When NiSi (MnP-type), (011) twin boundary, Zn on Si site (one solute atom per 0.66 nm²) is calculated with r²SCAN (remark: not checked against measurements), the ΔE_seg for the lowest-energy segregation site, bulk NiSi substitutional reference (negative = attractive) is 0.09 eV.